Calculations on the dissociation of adsorbed CH3CH(CH3)OH into adsorbed CH3CH(CH3)O and H on PF3-precovered Ru(0001) (2.9 PF3 per nm²) (slab area 1.02 × 10⁻¹⁴ cm² per cell) with harmonic transition-state theory on r2SCAN+rVV10//rev-vdW-DF2 (remark: the same calculation in rev-vdW-DF2 missed its lab check on clean surfaces' barriers; any barrier to entering the layer is left out; may be too fast, as any rise to the separated fragments isn't counted) yield a log10(s_r) at 300 °C, with s_r the reactive sticking coefficient without blocking by the layer of 0.0.
Calculations on the gas-phase protolysis ZrHCl3 + H2 → ZrH2Cl2 + HCl with PBE0-D3(BJ)//ωB97X-D3(BJ) (remark: the same calculation in ωB97M-V missed its lab check on transition metals' reaction enthalpies) yield a ΔH_rxn at 298 K of 199.7 kJ mol⁻¹.
Calculations on a Ru atom (bonded to H and 6 C, and to 2 Si and Ge of the surface) of intact adsorbed Ru(EtCp)2 on Si0.5Ge0.5(100)-p(2×2) (clean, asymmetric-dimer model) (coverage 0.82 × 10¹⁴ cm⁻²) with r2SCAN+rVV10 (remark: one random arrangement of the alloy; partly dissociated, with a bond stretched by over 18%) yield a r(Ru-H) of 1.82 Å, a shortest Ru–C bond length of 2.18 Å, a longest Ru–C bond length of 2.33 Å, a distance from Ru to the nearest surface Si atom of 2.45 Å, a largest Ru(adsorbate)–Si(surface) bond distance of 2.60 Å and an adsorbate–substrate bond distance d(Ru–Ge) of 2.46 Å.
Calculations on the second intermediate in the aqueous cleavage of the Si-Si bond of SiF-Si at a corner of a ten-atom cage cut from silicon and capped with H, as on a (111) face (a cluster model of silicon) by HF2⁻ with NH4⁺ (3 further explicit waters, etchant at 1 mol/L, its parts already together, associative path; at this point: with the bond broken and a new group on the center) with ωB97M-V/SMD//B3LYP-D4 yield a Si(central)–Si(leaving) Wiberg index of 0.04, an IAO-derived charge of the silicon center of 1.13 e and a q_IAO(leaving Si) of -0.24 e.
Calculations on Mg on Si's site next to Mg on Si's site in alpha-quartz SiO2 (P3221) (charge -1, spin 1/2, about C1 symmetry, nucleus: Mg with 4 O at 1.83 to 2.25 Å, part of the defect, 2.25 Å from the atom with the most spin) with PBEsol on HSE06 geometries (remark: the isotropic part lacks core polarization) yield an isotropic hyperfine constant a(²⁵Mg) of 1.74 MHz and an anisotropic ²⁵Mg hyperfine coupling constant b (A∥ = a + 2b) of -0.25 MHz.
With HSE, we obtain for silicon-site niobium in 4H-silicon carbide (4H polytype, charge -1, spin 1, on the quasi-cubic site of Si, about C3v symmetry, nucleus: Si with 4 C at 1.88 to 1.90 Å, 4.52 Å from the atom with the most spin, mean of 3 alike) (remark: the isotropic part lacks core polarization) an eigenvalue of A(²⁹Si) closest to zero of -2.55 MHz, a ²⁹Si principal hyperfine coupling constant (intermediate in magnitude) of -2.58 MHz and a silicon-29 hyperfine interaction along the principal axis of strongest coupling of -2.93 MHz.
With r2SCAN+rVV10, we obtain for a 4-atom Co cluster on the bare GaN(10-10) surface (most stable cluster geometry obtained, surface reaction not included) (remark: this method missed its lab check; the intact adatom is only metastable; the flat form isn't level) an energy gain per atom on clustering of isolated adatoms (positive if clustering is favourable) of 0.63 eV and an energy required to detach a single atom from the cluster onto the bare surface as an isolated adatom of 0.83 eV.
Calculations on WCl5 adsorbed on a freestanding MoS2 monolayer with one S vacancy per 16 top-layer S sites (0.72 intact molecules per nm²) with r2SCAN+rVV10 (remark: at best metastable, as a reacted form is lower in r2SCAN+rVV10) yield a surface preparation energy (distortion to the adsorption geometry) of 0.02 eV, a distortion energy of the adsorbate, E_dist,ads of 0.24 eV, an interaction energy between the deformed adsorbate and the deformed surface of -0.84 eV, a nonlocal dispersion contribution to the adsorption energy of -0.52 eV, a ΔZPE of adsorption of 0.02 eV and a maximum adsorbate vibrational wavenumber (harmonic approximation) of 410 cm^-1.
With rev-vdW-DF2, we obtain for solid V(C16H22Si2) (C16H22Si2 has SMILES C[Si](C)(c1ccccc1)[Si](C)(C)c1ccccc1) (molecular crystal, space group Pnma, 4 formula units per primitive cell) a dens. of 1.405 g/cm3, a shortest lattice parameter of 9.761 Å, a lattice constant along the cell axis of intermediate length of 11.802 Å and a maximum lattice parameter, max(a, b, c) of 13.195 Å.
Calculations on the gas-phase dissociative ionization e⁻ + Mg(SiMe3)2 → Mg(SiMe3) + SiMe3⁺ + 2 e⁻ with B2GP-PLYP-D3(BJ)//ωB97X-D3(BJ) (remark: not checked against measurements) yield a thermochemical reaction threshold ΔE(0 K) of 8.41 eV.
With r2SCAN+rVV10, we obtain for the etch step (*N)2(*NH)SiBr + HCl(g) → (*N)2(*NH)SiCl + HBr(g) (HCl replacing Br) on β-Si3N4(0001) with 6.0 NH2 and 6.0 NH per nm² (1.50 nm² cell) a zero-point energy correction to the reaction energy from separated reactants to separated products of 0.00 eV.
Calculations on near-interfacial oxygen vacancy in the Al2O3/Si(001) system (bottom Si(001)/a-Al2O3 interface #2, 2.3 Å into the a-Al2O3, site bonded to 3 Al) with HSE (remark: one site in one model) yield a net spin moment, q = +2 of 0.00 Bohr magnetons and a shortest Al–Al internuclear distance across the vacancy with defect charge q = +2 of 3.35 Å.
With HSE06 on r2SCAN geometries, we obtain for an In atom (neighbours O at 2.02, 2.03, 2.03 and 2.14 Å; nearest metal In at 3.35 Å; 3.93 Å from the defect) at an O vacancy holding one H (charge 0; as H on metal; the missing O was bonded to 3 In; nearest metals Ga at 2.0 Å, In at 2.3 Å, In at 2.3 Å, In at 2.6 Å and In at 3.7 Å) in amorphous 4:1:1 indium-gallium-zinc oxide (remark: a learned potential made the glass; the structure isn't a minimum in HSE06; it may ionize in a larger cell; this form is never the stable one in HSE06) a local s spin magnetization inside the PAW sphere of 0.003 electrons, a l = 1 projected spin population in the atom's PAW augmentation sphere of 0.004 electrons and a spin-up minus spin-down d occupation in the atom's PAW sphere of 0.001 electrons.
Calculations on diffusion of the interstitial O along the coincidence interface of tetragonal MoSi2(110) with TiN(001) (coincidence-site match of 6:12 surface cells, θ = 1.7°, TiN strain 2.7%, -3.8%) with GGA-PBEsol (remark: the same calculation in r2SCAN missed its lab check; an idealized interface) yield a segregation energy relative to the same defect in bulk MoSi2 (negative = favourable) of -3.16 eV.
With RPBE//rev-vdW-DF2, we obtain for the reaction SiH3N(CH3)2* → N(CH3)2* + SiH3* on Si-terminated TaSi2(10-12) precovered with 7.9 CH3 per nm² (slab area 1.53 × 10⁻¹⁴ cm² per cell) (remark: the layer has a lower arrangement that the search missed; the saddle has no imaginary mode on a rigid slab; the surface itself rearranges; the layer rearranges into a higher form than its reference, and a lower one may exist; it binds differently on the clean surface) a change in apparent activation energy relative to the clean surface, both measured from the gas phase of 3.08 eV.
Calculations on InGaZnO4 (space group R3m) with 4% W substitution on the In sublattice (4.9×10²⁰ cm⁻³) (Ga–Zn layer-segregated crystal, periodically repeated neutral dopant, fixed undoped r2SCAN cell, 3m-symmetric site, no spin–orbit coupling) with LAK on r2SCAN geometries (remark: not checked against measurements; dopant states pin the Fermi level, so the carrier count is an estimate) yield an impurity potential seen by electrons 0.80 eV from E_C at a crystal momentum transfer of 0.50 Å⁻¹ (rms matrix element × V_cell) of 61 eV Å³.
With ωB97X-D3(BJ), we obtain for the transition state of the gas-phase protolysis Ir(acac)(cod) + HCOOH → Ir(HCOO)(cod) + Hacac (singlet path; Hacac: acetylacetone (enol), acac: acetylacetonate, cod: 1,5-cyclooctadiene) an imaginary frequency ν‡ (absolute value) of 549 cm^-1 and a total Hirshfeld charge of the reactant 1 fragment of 0.01 e.
With r²SCAN, we obtain for an O vacancy near the interface of orthorhombic HfO2(100) on amorphous SiO2 (2.1 Å into the amorphous SiO2 from interface 2, at a site bonded to 2 Si) (remark: one site in one model; not converged with the cell's size; the same calculation in HSE06 missed its lab check) a (+2/0) charge transition level above the VBM of orthorhombic HfO2 of 0.71 eV.
With LAK ΔSCF on r2SCAN geometries, we obtain for an In atom (with a share of the trapped electrons; neighbours O at 2.07, 2.13 and 2.21 Å; nearest metal In at 2.84 Å; 1.78 Å from the defect) at an O vacancy with one H 4.2 Å away (charge -1; as H on metal; the missing O was bonded to 2 In and 1 Zn; the metals nearest to the vacant site are In at 1.6 Å, In at 1.8 Å, Zn at 2.2 Å, Zn at 2.6 Å and In at 3.4 Å) in a-InGaZnO4 at a low density of 5.24 g/cm³ (remark: not checked against measurements; a learned potential made the glass; metals trap two of the electrons, and in HSE06 such forms are almost never as stable as charge +1; without the cell's charged background, about 0.2 eV higher per unit of positive charge) an indium 3d core-level binding energy minus its mean value in the film without defects of -0.15 eV.
Calculations on a short-circuited Ru(0001)/ZrO2(111)/Ru(0001) capacitor with a polar Pca2_1 film (6 cation planes thick, hcp Ru strained to fit the film, abrupt single-domain model, polarization counted from cubic fluorite, with 1 O added for each outermost cation at its top interface, at the bottom electrode) with r2SCAN+rVV10 (remark: this method missed its lab check; includes any change in the interface's bonding) yield a Φ_n(P away from electrode) − Φ_n(P toward electrode) of -0.30 eV and an effective screening length of the electrodes of -0.044 Å.
Calculations on the reaction Sn(dmae)2* + Hdmae(g) → Sn(dmae)3* + H* (on O) (dmae = 2-dimethylaminoethoxide) at a top Sn atom (originally bonded to 5 O) on bare rutile SnO2(110) (1.29 nm² cell) with HSE06-D3(BJ)//r2SCAN+rVV10 (remark: not checked against measurements; a state may be metastable; crowded by its periodic images; sensitive to the slab's thickness; the last uptake includes an O atom's return to its site) yield an energy change on ligand uptake of -2.07 eV.
With PBEsol on r2SCAN+rVV10 geometries, we obtain for a zero-bias junction of w-Al0.86B0.14N(0001) with N-terminated NbN(111) on both sides (t = 8 cation layers, cation-ordered alloy (minority species in zigzag chains), NbN (B1) strained to lattice-match the film, monodomain state) (remark: not checked against measurements; an electrode reconstructed; an interface reacted) an out-of-plane electric field E_z inside the film (negative if antiparallel to P) of -5.4 MV/cm.
Calculations on the reaction CHC(C)CH(O)CC* → CHC(C)CHO* + C2* on Ir(100) with harmonic transition-state theory on optB88-vdW//rev-vdW-DF2 (remark: the same calculation in rev-vdW-DF2 missed its lab check on barriers) yield a decadic logarithm of the forward rate coefficient in s⁻¹ at 200 °C of 10.0, a decadic logarithm of the forward rate coefficient in s⁻¹ at 300 °C of 10.6, a decadic logarithm of the forward rate coefficient in s⁻¹ at 400 °C of 11.0 and a log10 of the reverse rate coefficient in s⁻¹ per surface site at 300 °C, for unit coverages of the reacting species of 5.3.
Calculations on the prereaction complex for the ligand exchange NiCl2(g) + GeH4(g) → NiHCl(g) + GeH3Cl(g) (in the S = 1 spin state) with r2SCAN-D4//ωB97X-D3(BJ) (remark: not checked against measurements) yield a ΔH_298 with respect to the isolated reactants of -31.3 kJ mol⁻¹.